PBEsol+D3(BJ) predicts that BiIn$_{2}$SbTe$_{6}$ (Pm, No. 6) ((001) in-plane biaxial strain of -3%) has a density of states within about 0.2 eV of the Fermi level of 0.119 states/eV per atom.
HISS predicts that CdRhNiHg (F-43m, No. 216) has a lowest optical phonon at the zone centre (negative if imaginary) of 140.1 cm⁻¹.
r2SCAN gives C15 TiCr$_{2}$ (remark: without LO-TO splitting) a highest zone-center phonon of 411 cm⁻¹.
PBEsol+SOC predicts that Li$_{2}$Cu (I4/mmm, No. 139) (cell parameters taken from Ag$_{2}$Cu) has a density of states within about 0.2 eV of the Fermi level of 0.405 states/eV per atom and a mean Fermi velocity of 6.485 10⁵ m/s.
r2SCAN gives TaRh (P4/mmm, No. 123) a volume of 15.6 Å³ per atom.
PBEsol gives NiIr5 (P-6m2) a volume of 13.6 Å³ per atom.
HSE06 gives fergusonite lutetium orthotantalate (C2/c, No. 15) ((001) in-plane biaxial strain of -2.4%) a calculated smallest direct gap of 5.697 eV.
AM05 gives K$_{2}$CdGeCl$_{6}$ (R3, No. 146) a formation energy of -1.31 eV per atom.